| crystal | symmetry | system | functional | remark | engineering tensile strain at peak stress [%] |
|---|---|---|---|---|---|
| cubic AlN | F-43m, #216 | in tension along [100], other stresses relaxed | PBEsol | not checked against measurements; in r2SCAN an instability sets in before the peak | 45 |
| orthorhombic Ag3Sn | Pmmn, #59 | D0a structure, axes b < c < a, in tension along [100], other stresses relaxed | r²SCAN | not checked against measurements | 9.3 |